Relaxed structures from a DFT study of Ga on Al's site near the interface of amorphous Al2O3 on amorphous InGaZn4O7

They can include metastable forms and reference structures, such as a clean host or a free molecule. Learned potentials proposed many of the starting structures, and made any amorphous part.

A periodic cell (Al51Ga12In11O155Zn44, charge +2), relaxed in r2SCAN:
273
Lattice="11 0 0 0 11 0 0 0 25.5228" pbc="T T T"
O 2.279 0.494 0.011
Al 3.72 1.479 0.084
Zn 0.343 0.994 0.222
O 5.523 3.813 0.256
Al 10.678 4.466 0.253
Zn 1.934 7.045 0.281
O 8.742 7.828 0.269
Zn 3.63 4.337 0.442
Zn 5.085 8.619 0.371
Ga 6.74 0.536 0.533
O 7.156 9.778 0.535
In 7.689 5.885 0.732
O 3.252 8.904 0.854
Zn 10.439 8.528 0.963
O 2.968 5.799 1.355
O 6.05 7.24 1.427
Zn 8.681 2.308 1.494
O 3.998 1.983 1.763
O 10.43 1.545 1.927
O 10.884 4.485 2.05
O 0.853 7.61 2.035
O 7.826 4.01 2.074
O 6.944 1.376 2.16
In 7.712 8.485 2.153
In 5.799 3.214 2.352
Zn 4.464 6.593 2.369
Zn 1.349 5.707 2.559
O 8.649 6.631 2.659
Zn 2.397 8.901 2.673
O 9.642 9.35 2.773
Zn 10.794 10.932 2.911
O 1.726 10.687 3.03
Ga 3.074 0.979 3.053
Zn 0.375 2.81 3.131
O 4.855 4.917 3.281
Zn 10.437 7.669 3.636
In 8.965 4.809 3.681
O 3.824 7.928 3.657
O 6.992 9.651 3.664
O 4.441 0.028 3.835
O 2.178 2.45 3.818
Zn 6.333 0.677 3.897
O 5.546 2.565 4.409
O 1.967 5.464 4.409
Zn 5.28 8.998 4.469
Ga 8.639 10.055 4.617
O 10.223 3.333 4.69
In 3.449 3.859 4.665
O 10.264 0.107 4.829
Zn 5.722 5.797 4.811
O 0.932 8.338 4.845
O 10.01 6.211 5.046
Zn 2.62 7.285 5.093
O 7.552 5.054 5.283
Zn 0.988 10.261 5.346
O 7.684 0.458 5.407
O 9.014 8.53 5.544
O 6.348 7.426 5.561
Zn 4.296 0.548 5.713
In 0.423 4.787 5.747
Zn 9.446 1.611 5.912
Ga 8.112 6.863 5.895
O 4.656 4.708 6.084
O 2.45 0.243 6.191
In 6.463 3.288 6.21
O 5.069 9.789 6.229
In 10.743 7.889 6.633
O 1.892 3.59 6.652
O 3.279 7.742 6.84
O 5.404 1.492 7.039
Zn 1.563 1.671 7.028
Zn 6.639 10.838 6.952
O 8.217 2.514 7.15
Zn 5.389 8.176 7.257
O 0.615 6.129 7.446
O 0.75 9.516 7.393
Zn 2.871 9.611 7.4
O 10.73 1.519 7.557
O 8.824 6.997 7.683
Zn 4.668 5.14 7.972
O 6.225 4.047 8.235
Zn 2.369 6.809 8.228
O 6.792 9.598 8.419
Zn 9.723 2.897 8.532
Ga 1.979 3.868 8.517
O 5.603 6.766 8.535
Zn 4.249 1.221 8.575
Zn 0.052 10.867 8.586
Zn 7.005 2.362 8.787
O 2.583 2.156 8.885
Zn 7.263 5.627 8.9
Zn 10.241 5.741 8.935
O 3.875 10.328 8.918
O 3.117 5.15 9.142
In 8.39 8.519 9.205
O 8.781 4.508 9.324
O 0.388 4.011 9.401
O 9.544 10.185 9.684
O 2.311 7.785 9.829
O 5.704 1.4 9.93
Zn 5.699 10.231 10.041
O 8.58 2.072 10.063
O 1.19 0.019 10.192
O 10.37 7.198 10.223
O 7.51 7.079 10.423
Zn 5.51 7.296 10.392
In 2.848 9.641 10.67
Ga 8.555 0.398 10.8
In 2.147 1.739 10.962
Ga 1.023 7.31 11.016
Ga 8.41 3.704 11.091
Zn 3.445 5.121 11.213
O 4.752 8.86 11.233
O 6.588 3.917 11.334
O 7.187 10.35 11.301
Ga 5.405 2.477 11.379
Zn 0.384 4.411 11.357
Zn 10.846 10.12 11.367
O 3.706 3.201 11.525
O 3.443 0.333 11.828
O 9.582 4.971 11.819
Zn 8.941 6.965 11.75
O 4.912 6.152 11.932
O 1.655 5.807 12.001
O 1.137 8.858 12.006
O 0.703 2.676 12.146
O 9.738 0.424 12.201
Zn 6.418 5.291 12.763
O 9.281 8.595 12.768
O 8.43 2.659 12.867
Zn 4.673 7.856 12.95
Zn 7.693 9.644 13.008
O 5.624 1.616 13.116
Ga 10.158 2.008 13.127
Al 4.088 0.545 13.424
O 7.933 6.204 13.635
Zn 10.975 8.633 13.634
Zn 9.635 5.295 13.761
O 2.953 7.547 13.828
Al 1.949 6.081 13.938
Zn 4.283 3.283 14.023
Ga 7.091 2.416 14.095
Zn 1.562 2.689 14.113
O 6.244 8.344 14.097
O 2.727 4.458 14.164
O 0.141 6.71 14.166
O 3.194 1.688 14.322
O 6.148 4.058 14.344
O 4.163 9.999 14.346
O 0.182 1.243 14.391
O 10.497 3.744 14.367
O 7.156 10.617 14.626
O 1.197 9.614 14.82
Al 7.466 7.352 14.898
Al 2.811 8.906 14.926
Al 5.709 9.771 15.266
Al 0.313 10.982 15.521
O 7.814 1.884 15.748
O 1.758 5.993 15.858
O 9.665 10.336 15.892
Al 8.096 0.161 15.979
O 4.318 5.73 16.031
Al 0.18 6.711 15.984
O 8.865 7.683 16.026
Al 10.755 3.821 16.082
Al 2.903 4.503 16.096
Al 5.824 4.749 16.06
O 1.485 3.258 16.177
O 4.564 3.288 16.205
O 6.777 6.383 16.216
O 5.314 0.178 16.545
O 10.067 5.455 16.547
O 3.123 8.377 16.576
O 6.182 8.858 16.728
O 0.814 0.546 17.031
O 7.433 4.258 16.978
Al 8.349 5.806 17.047
O 0.288 8.156 17.033
Al 9.685 8.931 16.968
Al 4.829 1.794 17.104
O 9.844 2.936 17.222
Al 1.625 1.977 17.422
Al 8.021 2.627 17.434
Al 3.502 6.527 17.444
O 7.721 10.857 17.702
Al 1.868 8.639 17.819
O 3.262 1.493 17.911
O 2.859 4.849 17.873
Al 6.355 7.513 17.894
Al 6.032 10.231 17.969
O 6.245 2.332 18.133
O 5.019 6.523 18.486
O 7.84 6.661 18.559
O 2.447 7.256 18.688
O 9.488 9.346 18.666
O 1.069 2.944 18.783
O 2.12 10.041 18.799
O 8.793 1.816 18.967
Al 10.219 2.918 19.041
Al 8.921 0.059 19.213
Al 3.282 0.286 19.212
O 5.965 8.83 19.159
O 5.061 0.146 19.284
Al 2.274 4.208 19.395
O 9.338 4.478 19.478
Al 5.894 3.127 19.629
O 4.089 3.43 19.588
O 6.475 4.734 20.001
Al 9.988 8.318 20.008
Al 8.122 5.618 20.076
Al 5.153 5.927 20.147
O 1.101 5.351 20.154
O 0.706 8.386 20.171
O 10.661 0.195 20.309
Al 2.028 7.017 20.403
O 9.646 6.678 20.547
Al 1.159 10.097 20.454
O 7.759 10.928 20.564
O 3.234 2.982 20.734
O 3.532 5.648 20.729
Al 5.017 8.674 20.672
O 2.522 0.283 20.804
Al 6.091 0.35 20.785
O 10.66 2.982 20.836
Al 10.566 4.806 20.821
O 5.829 2.097 21.064
O 3.295 8.407 21.064
O 5.763 7.168 21.307
O 9.139 8.978 21.384
Al 10.778 1.464 21.625
O 5.319 10.065 21.694
O 8.026 5.695 21.955
Al 4.425 2.598 22.05
O 1.809 6.826 22.235
Al 8.953 7.345 22.191
Al 8.517 10.479 22.192
O 0.997 9.983 22.402
O 9.3 1.157 22.535
Al 3.329 5.483 22.501
Al 2.45 0.251 22.57
O 10.333 4.876 22.632
O 1.202 1.574 22.778
O 4.019 1.167 22.92
O 4.7 4.147 22.868
Al 2.856 8.198 22.853
O 6.955 0.287 23.102
O 1.919 4.6 23.076
Al 5.944 7.251 23.216
O 10.411 7.453 23.245
O 7.631 7.895 23.203
Al 8.649 4.736 23.305
Al 0.578 6.021 23.315
O 7.444 3.364 23.418
O 4.099 6.884 23.369
Al 5.168 10.579 23.465
Al 7.99 1.671 23.597
Al 10.94 9.143 23.649
O 3.322 9.91 23.563
O 9.222 9.855 23.79
Ga 1.529 3.032 23.869
Al 5.984 4.215 24.123
O 5.705 8.901 24.123
O 6.541 5.855 24.303
O 1.693 8.244 24.301
Al 7.916 8.933 24.603
O 3.067 2.93 24.88
O 0.165 2.889 25.102
O 9.07 4.818 25.07
O 0.663 5.725 25.084
O 5.129 0.491 25.154
Al 2.249 9.762 25.166
O 8.144 1.498 25.321
O 0.326 9.929 25.368

A periodic cell (Al51Ga12In11O155Zn44), relaxed in r2SCAN:
273
Lattice="11 0 0 0 11 0 0 0 25.5228" pbc="T T T"
Al 3.581 1.333 0.055
Zn 3.424 4.362 0.177
O 8.556 7.731 0.231
Zn 0.53 1.299 0.252
O 5.416 3.988 0.294
Al 10.587 4.598 0.328
Zn 2.297 6.908 0.305
Zn 5.069 8.64 0.328
Zn 10.526 7.885 0.449
Ga 6.63 0.482 0.515
O 6.979 9.71 0.58
O 3.198 8.819 0.787
In 7.505 5.779 0.851
O 5.944 7.176 1.38
Zn 8.604 2.256 1.478
O 2.913 5.616 1.528
O 3.932 1.841 1.718
O 10.402 1.53 1.896
O 6.835 1.339 2.131
O 7.725 3.922 2.129
O 10.74 4.506 2.148
O 0.785 7.627 2.122
In 7.717 8.466 2.139
In 5.652 3.159 2.339
Zn 4.427 6.517 2.41
Zn 1.248 5.735 2.59
Zn 2.332 8.88 2.612
O 8.499 6.568 2.653
Zn 10.716 10.877 2.86
O 9.503 9.359 2.995
Ga 3.019 0.941 3.075
O 1.659 10.66 3.05
Zn 0.31 2.803 3.162
O 4.854 4.879 3.356
Zn 10.477 7.724 3.611
O 3.762 7.91 3.634
In 8.921 4.795 3.687
O 6.914 9.573 3.68
O 2.139 2.446 3.798
O 4.381 10.971 3.833
Zn 6.293 0.591 3.857
O 5.444 2.486 4.424
O 1.904 5.475 4.451
Zn 5.209 8.971 4.463
Ga 8.622 10.015 4.634
O 10.199 3.362 4.737
In 3.38 3.866 4.695
O 10.269 0.151 4.838
Zn 5.724 5.759 4.863
O 0.907 8.375 4.902
O 9.928 6.306 5.042
Zn 2.582 7.298 5.093
O 7.544 5.006 5.32
Zn 1.002 10.317 5.299
O 7.645 0.441 5.365
O 6.346 7.392 5.591
Zn 4.313 0.582 5.694
In 0.359 4.837 5.774
O 8.914 8.642 5.822
Zn 9.437 1.582 5.927
Ga 8.12 6.866 5.931
O 4.629 4.663 6.116
O 2.462 0.278 6.175
In 6.441 3.244 6.198
O 5.023 9.776 6.231
O 1.844 3.6 6.657
In 10.736 7.963 6.665
O 3.277 7.724 6.836
Zn 6.631 10.801 6.925
Zn 1.538 1.67 7.025
O 5.413 1.468 7.064
O 8.206 2.475 7.145
Zn 5.379 8.16 7.26
O 0.583 6.174 7.444
O 0.803 9.54 7.437
Zn 2.897 9.62 7.376
O 10.726 1.506 7.594
O 8.761 6.904 7.748
Zn 4.683 5.123 7.996
O 6.247 4.038 8.227
Zn 2.364 6.805 8.229
O 6.757 9.595 8.421
Zn 9.715 2.883 8.538
Ga 1.987 3.85 8.523
O 5.604 6.758 8.549
Zn 4.247 1.2 8.59
Zn 0.077 10.864 8.634
Zn 7.004 2.346 8.787
O 2.575 2.134 8.887
Zn 7.299 5.626 8.866
O 3.867 10.314 8.931
Zn 10.245 5.732 8.954
O 3.119 5.138 9.141
In 8.355 8.516 9.186
O 8.796 4.479 9.337
O 0.401 4.018 9.405
O 9.538 10.156 9.673
O 2.357 7.748 9.848
O 5.707 1.393 9.94
O 8.573 2.051 10.063
Zn 5.699 10.232 10.069
O 10.427 7.171 10.241
O 1.178 10.985 10.254
O 7.53 7.074 10.435
Zn 5.524 7.285 10.403
In 2.853 9.62 10.688
Ga 8.575 0.381 10.806
In 2.159 1.71 10.976
Ga 1.073 7.281 11.044
Ga 8.431 3.687 11.099
Zn 3.47 5.117 11.226
O 4.771 8.85 11.249
O 6.61 3.918 11.334
O 7.209 10.328 11.309
Ga 5.422 2.486 11.382
Zn 0.417 4.41 11.364
Zn 10.797 10.006 11.403
O 3.718 3.195 11.505
Zn 8.984 6.955 11.743
O 3.493 0.324 11.813
O 9.615 4.949 11.825
O 4.941 6.145 11.945
O 1.701 5.785 12.028
O 1.197 8.827 12.034
O 0.734 2.677 12.146
O 9.779 0.438 12.18
O 9.407 8.662 12.635
Zn 6.477 5.315 12.759
O 8.458 2.653 12.865
Zn 4.742 7.849 12.98
Zn 7.748 9.588 13.007
O 5.65 1.628 13.114
Ga 10.191 2.001 13.122
Al 4.133 0.541 13.411
O 8.011 6.24 13.594
Zn 0.016 8.601 13.678
Zn 9.673 5.283 13.778
O 3.008 7.543 13.854
Zn 4.322 3.276 14.044
Al 1.998 6.084 13.992
Ga 7.12 2.431 14.1
Zn 1.589 2.695 14.123
O 6.35 8.324 14.093
O 2.74 4.446 14.191
O 0.207 6.681 14.187
O 3.212 1.675 14.289
O 6.194 4.082 14.315
O 4.236 9.988 14.322
O 0.226 1.244 14.386
O 10.528 3.722 14.363
O 7.223 10.639 14.587
O 1.245 9.624 14.827
Al 2.866 8.922 14.928
Al 7.589 7.321 14.954
Al 5.798 9.767 15.238
Al 0.376 0.004 15.536
O 7.802 1.893 15.747
O 9.069 7.83 15.821
O 1.805 6.017 15.934
O 9.723 10.426 15.942
Al 8.138 0.187 15.96
Al 5.899 4.78 16.039
O 4.362 5.724 15.977
Al 0.17 6.723 16.017
O 4.603 3.267 16.142
Al 10.761 3.773 16.083
Al 2.96 4.473 16.105
O 1.503 3.268 16.217
O 6.864 6.368 16.226
O 5.343 0.171 16.53
O 10.094 5.417 16.541
O 3.196 8.418 16.576
O 6.373 8.9 16.683
O 0.912 0.541 17.041
O 7.39 4.147 16.963
Al 9.743 8.972 16.96
Al 4.849 1.796 17.088
O 0.339 8.188 17.057
O 9.86 2.848 17.21
Al 3.544 6.518 17.393
Al 1.631 2.006 17.486
Al 7.966 2.533 17.515
Al 8.53 5.385 17.49
O 7.743 0.018 17.709
Al 6.451 7.469 17.789
Al 1.927 8.654 17.818
O 3.291 1.529 17.903
O 3.065 4.766 17.883
Al 6.085 10.251 17.956
O 6.173 2.329 18.203
O 5.058 6.555 18.416
O 7.804 6.605 18.562
O 2.453 7.213 18.62
O 9.478 9.427 18.661
O 2.199 10.043 18.826
O 1.11 2.96 18.872
O 9.19 4.571 19.032
O 8.798 1.903 19.08
Al 10.216 3.074 19.066
O 6.014 8.827 19.066
Al 8.937 0.141 19.233
Al 3.316 0.346 19.226
O 5.074 0.116 19.296
Al 2.514 4.197 19.426
Al 5.735 3.099 19.72
O 3.935 3.131 20.019
O 6.486 4.686 20.055
O 1.179 5.3 20.068
Al 8.231 5.59 20.125
Al 5.237 5.943 20.065
O 0.735 8.406 20.144
Al 10.006 8.494 20.054
O 10.655 0.241 20.274
Al 2.069 6.967 20.331
Al 1.178 10.143 20.421
O 9.369 6.966 20.453
O 3.62 5.612 20.626
Al 5.067 8.663 20.557
O 7.742 10.827 20.551
O 2.448 0.429 20.779
Al 6.082 0.367 20.824
O 10.563 3.034 20.893
O 3.346 8.357 20.968
O 5.826 2.065 21.141
O 5.908 7.178 21.175
Al 0.628 4.329 21.405
O 9.489 9.164 21.636
Al 10.692 1.453 21.654
O 5.307 10.007 21.652
Al 4.087 2.669 21.802
O 2.309 3.702 21.969
O 8.484 5.459 21.995
O 1.91 6.663 22.137
Al 9.098 7.238 22.181
Al 8.396 10.497 22.222
O 0.97 10.028 22.355
O 9.19 1.149 22.522
Al 3.323 5.36 22.499
Al 2.328 0.319 22.579
Al 3.01 8.084 22.746
O 3.915 1.174 22.787
O 4.654 4.079 22.791
O 1.006 1.575 22.909
O 6.832 0.305 23.032
O 0.116 4.754 23.015
Al 6.011 7.206 23.045
O 7.71 7.78 23.088
O 4.271 6.846 23.168
O 10.491 7.468 23.251
Al 10.624 9.284 23.364
Al 5.068 10.6 23.371
O 7.277 3.287 23.508
O 3.279 9.848 23.498
Al 7.875 1.643 23.592
Al 8.199 4.811 23.553
Al 0.866 6.324 23.64
Ga 1.506 3.334 23.762
O 8.958 9.914 23.88
Al 5.787 4.107 24.1
O 2.411 5.177 24.133
O 6.632 5.693 24.066
O 5.812 8.844 24.062
O 1.962 7.871 24.223
Al 7.721 8.847 24.571
O 2.971 2.748 24.821
Al 2.112 9.552 25.012
O 5.033 0.423 25.088
O 0.287 9.516 25.081
O 0.297 3.122 25.23
O 8.955 4.787 25.157
O 8.039 1.439 25.317
O 0.347 6.126 25.429
O 2.148 0.297 25.519

A periodic cell (Al51Ga12In11O155Zn44), relaxed in r2SCAN:
273
Lattice="11 0 0 0 11 0 0 0 25.5228" pbc="T T T"
Al 3.628 1.362 0.013
Zn 3.477 4.377 0.111
Zn 0.607 1.359 0.22
O 8.593 7.714 0.209
O 5.518 4.052 0.257
Al 10.664 4.596 0.311
Zn 5.117 8.648 0.323
Zn 2.327 6.945 0.358
Ga 6.668 0.479 0.51
Zn 10.564 7.889 0.459
O 7.02 9.706 0.571
In 7.553 5.757 0.848
O 3.258 8.853 0.805
O 5.996 7.167 1.361
Zn 8.652 2.255 1.47
O 2.972 5.601 1.508
O 3.976 1.868 1.685
O 10.455 1.54 1.87
O 6.873 1.341 2.124
O 7.775 3.917 2.133
O 10.803 4.5 2.133
O 0.857 7.624 2.121
In 7.76 8.457 2.123
In 5.697 3.169 2.314
Zn 4.476 6.515 2.391
Zn 1.31 5.717 2.584
O 8.555 6.565 2.639
Zn 2.391 8.896 2.628
Zn 10.752 10.88 2.823
Ga 3.064 0.956 3.041
O 9.551 9.352 2.974
O 1.698 10.674 3.04
Zn 0.351 2.802 3.153
O 4.907 4.883 3.343
Zn 10.53 7.721 3.598
O 3.814 7.902 3.632
In 8.966 4.797 3.687
O 6.959 9.572 3.662
O 2.183 2.451 3.78
O 4.415 10.981 3.812
Zn 6.325 0.597 3.85
O 5.476 2.495 4.41
O 1.952 5.474 4.449
Zn 5.264 8.962 4.457
Ga 8.66 10.016 4.616
O 10.238 3.363 4.729
In 3.43 3.863 4.674
O 10.296 0.159 4.811
Zn 5.761 5.765 4.855
O 0.952 8.383 4.894
O 9.974 6.31 5.035
Zn 2.627 7.298 5.089
O 7.582 5.017 5.316
Zn 1.034 10.33 5.262
O 7.675 0.436 5.357
O 6.375 7.398 5.59
Zn 4.33 0.576 5.678
In 0.4 4.838 5.769
O 8.95 8.642 5.806
Zn 9.457 1.581 5.92
Ga 8.15 6.871 5.927
O 4.659 4.672 6.104
O 2.479 0.281 6.168
In 6.463 3.248 6.191
O 5.047 9.778 6.214
In 10.771 7.966 6.65
O 1.866 3.598 6.661
O 3.295 7.727 6.842
Zn 6.65 10.807 6.913
Zn 1.551 1.67 7.024
O 5.424 1.47 7.053
O 8.219 2.472 7.141
Zn 5.394 8.168 7.26
O 0.601 6.176 7.446
O 0.819 9.543 7.439
Zn 2.899 9.623 7.368
O 10.735 1.509 7.589
O 8.775 6.908 7.746
Zn 4.695 5.125 7.988
O 6.262 4.042 8.219
Zn 2.38 6.809 8.236
O 6.762 9.597 8.411
Zn 9.72 2.886 8.537
Ga 1.996 3.85 8.526
O 5.612 6.761 8.548
Zn 4.252 1.201 8.577
Zn 0.078 10.864 8.627
Zn 7.006 2.347 8.784
O 2.578 2.13 8.888
Zn 7.31 5.633 8.857
O 3.872 10.314 8.922
Zn 10.257 5.737 8.954
O 3.133 5.137 9.137
In 8.358 8.519 9.18
O 8.803 4.484 9.339
O 0.411 4.02 9.411
O 9.54 10.158 9.669
O 5.703 1.4 9.936
O 2.36 7.738 9.862
O 8.573 2.055 10.063
Zn 5.696 10.233 10.059
O 10.434 7.167 10.252
O 1.172 10.983 10.252
O 7.533 7.078 10.431
Zn 5.528 7.284 10.405
In 2.848 9.622 10.676
Ga 8.573 0.382 10.8
In 2.145 1.712 10.974
Ga 8.422 3.692 11.099
Ga 1.076 7.276 11.063
Zn 3.46 5.123 11.224
O 4.765 8.851 11.241
O 6.599 3.918 11.339
O 7.208 10.325 11.295
Ga 5.402 2.49 11.379
Zn 0.412 4.411 11.373
Zn 10.793 10.001 11.402
O 3.699 3.201 11.505
Zn 8.981 6.954 11.742
O 3.485 0.326 11.8
O 9.608 4.95 11.831
O 4.928 6.15 11.949
O 1.698 5.78 12.049
O 1.198 8.83 12.043
O 0.715 2.67 12.148
O 9.77 0.433 12.181
O 9.403 8.658 12.64
Zn 6.455 5.307 12.768
O 8.441 2.656 12.868
Zn 4.71 7.86 12.973
Zn 7.737 9.584 12.997
O 5.626 1.626 13.107
Ga 10.172 1.997 13.121
Al 4.11 0.542 13.403
O 7.989 6.231 13.594
Zn 0.014 8.609 13.684
Zn 9.663 5.295 13.783
O 3.001 7.533 13.89
Al 1.993 6.073 14.037
Ga 7.087 2.431 14.087
Zn 1.561 2.696 14.132
Zn 4.278 3.274 14.074
O 6.334 8.343 14.062
O 2.695 4.427 14.245
O 0.205 6.689 14.21
O 3.179 1.666 14.28
O 6.142 4.073 14.33
O 4.21 9.989 14.316
O 0.191 1.259 14.41
O 10.519 3.732 14.367
O 7.195 10.658 14.566
O 1.23 9.642 14.841
Al 7.538 7.316 14.941
Al 2.847 8.927 14.951
Al 5.776 9.778 15.216
Al 0.352 0.015 15.556
O 7.782 1.904 15.734
O 9.005 7.814 15.833
Al 8.115 0.195 15.938
O 9.691 10.416 15.908
O 1.778 6.003 15.987
Al 0.16 6.723 16.034
Al 10.742 3.764 16.085
Al 5.84 4.775 16.054
O 4.277 5.669 16.073
O 4.547 3.248 16.174
Al 2.902 4.424 16.201
O 6.729 6.384 16.169
O 1.46 3.237 16.269
O 5.315 0.174 16.526
O 10.086 5.415 16.538
O 3.156 8.436 16.601
O 6.343 8.907 16.655
Al 9.699 8.972 16.936
O 7.362 4.169 16.973
O 0.826 0.56 17.082
Al 4.805 1.781 17.112
O 0.295 8.194 17.059
O 9.798 2.898 17.224
Al 7.914 2.527 17.493
Al 8.557 5.354 17.485
Al 3.449 6.443 17.48
Al 1.585 2.001 17.564
O 7.722 0.03 17.688
Al 6.377 7.451 17.734
Al 1.89 8.656 17.825
O 3.249 1.502 17.926
Al 6.071 10.242 17.936
O 2.924 4.725 18.012
O 6.152 2.332 18.192
O 5.002 6.549 18.438
O 7.768 6.6 18.471
O 9.466 9.468 18.631
O 2.361 7.207 18.651
O 2.164 10.038 18.838
O 1.03 2.927 18.959
O 6.011 8.81 19.036
O 8.742 1.92 19.067
Al 10.165 3.063 19.074
O 9.205 4.631 19.083
Al 8.922 0.165 19.214
Al 3.313 0.316 19.237
O 5.075 0.102 19.29
Al 5.74 3.094 19.721
Al 2.394 4.178 19.658
O 3.973 3.138 20.018
Al 8.126 5.675 20.037
Al 9.976 8.553 20.021
O 6.484 4.712 20.065
Al 5.163 5.916 20.071
O 0.969 5.349 20.224
O 0.692 8.417 20.175
O 10.659 0.276 20.27
Al 1.996 6.973 20.371
O 9.217 7.067 20.419
Al 1.17 10.155 20.444
Al 5.085 8.652 20.539
O 7.763 10.822 20.548
O 3.529 5.613 20.607
O 2.466 0.414 20.785
Al 6.099 0.362 20.808
O 10.387 3.074 20.921
O 3.37 8.361 20.958
O 5.882 2.06 21.133
O 5.928 7.141 21.141
Al 10.758 4.72 21.361
Al 10.71 1.502 21.642
O 9.522 9.191 21.632
O 5.363 9.984 21.646
Al 4.117 2.695 21.822
O 8.904 5.356 21.939
O 2.502 3.651 21.965
O 1.938 6.718 22.166
Al 9.171 7.359 22.165
Al 8.424 10.511 22.225
O 1.001 10.039 22.371
O 9.238 1.131 22.54
Al 3.33 5.322 22.486
Al 2.365 0.332 22.577
O 3.978 1.153 22.773
O 4.778 4.122 22.757
Al 3.057 8.084 22.75
O 1.035 1.587 22.866
O 6.873 0.305 23.04
O 0.17 4.767 23.05
Al 6.042 7.197 23.017
O 7.748 7.761 23.038
O 4.314 6.833 23.144
O 10.555 7.493 23.239
Al 10.681 9.314 23.401
Al 5.101 10.614 23.355
O 7.396 3.306 23.46
Al 8.342 4.815 23.531
O 3.326 9.846 23.494
Al 7.922 1.645 23.589
Ga 1.546 3.363 23.608
Al 0.946 6.341 23.665
O 8.99 9.893 23.88
O 6.765 5.694 23.951
Al 5.9 4.13 24.055
O 2.45 5.197 24.116
O 5.868 8.817 24.054
O 2.028 7.883 24.258
Al 7.748 8.828 24.559
O 3.025 2.766 24.759
Al 2.17 9.566 25.021
O 5.074 0.419 25.082
O 0.336 9.522 25.106
O 0.372 3.146 25.168
O 9.019 4.787 25.163
O 8.063 1.453 25.313
O 0.393 6.147 25.436
O 2.198 0.318 25.492
